Q: What does PW91 give for Sc₂Zn₂CP₂ (P-6m2) ((0001) plane strained biaxially by -3.6%, remaining dimensions unchanged)?
A: The calculated band gap is 0.00 eV.